First-principles data

Compound & Space group & System & Functional & Remark & Isotropic ⁶⁷Zn hyperfine coupling a [MHz] & Axial ⁶⁷Zn hyperfine coupling b (A∥ = a + 2b) [MHz] \\
\hline
InGaZnO$_4$ & P2/m, #10 & (Vac$_{O}$–Li$_{Zn}$) defect complex, Ga and Zn ordered in rows, charge 0, spin 1/2, on the O site with 3 In and 1 Zn at a mean 2.12 Å, about Cs symmetry, nucleus: Zn with 4 O at 1.97 to 2.03 Å, 4.85 Å from the atom with the most spin & r2SCAN on HSE06 geometries & this charge is never the stable one; the isotropic part lacks core polarization & 11.2 & 0.41 \\
zincite (ZnO) & - & (Vac$_{Zn}$–Si$_{Zn}$) defect complex, charge +2, spin 1, about Cs symmetry, nucleus: Zn with 4 O at 1.94 to 2.00 Å, 2.0 Å from the atom with the most spin, mean of 2 alike, the higher in isotropic coupling's size of 2 such & r2SCAN on HSE06 geometries & the isotropic part lacks core polarization & -10.8 & -1.32 \\
c-Si & - & (Zn$_{Si}$–B$_{Si}$) defect complex, charge 0, spin 1/2, about Cs symmetry, nucleus: Zn with 3 Si at 2.34 to 2.42 Å, part of the defect, 2.42 Å from the atom with the most spin & HSE06 hybrid DFT & the ground state is unsure; probably depends on the cell's size; the isotropic part lacks core polarization & -25.1 & 10.4 \\